Simulation summary

| Compound | Space group | Method | Result |
|---|---|---|---|
| Ag2SnF8 | C2/m, No. 12 | HSE06 | theoretical Eg (direct) 2.71 eV; theoretical SOC-corrected band gap 2.58 eV |
| C11H10Br2N4 | C2/c, No. 15 | HSE06 | theoretical Eg (direct) 3.81 eV; theoretical SOC-corrected band gap 3.81 eV |
| Ag2MnCr2S6 | C2/m, No. 12 | HSE06 | theoretical Eg (direct) 1.33 eV |
| TlHgSbS3 | P2_1/m, No. 11 | HSE06 | theoretical Eg (direct) 1.50 eV; theoretical SOC-corrected band gap 1.43 eV; theoretical lowest direct bandgap including spin-orbit interaction 1.43 eV |